Calculated properties

Task: estimate the r²SCAN result for tetragonal germania(100) (d<sub>slab</sub> = 8.9 Å).
Answer: electron affinity χ 6.41 eV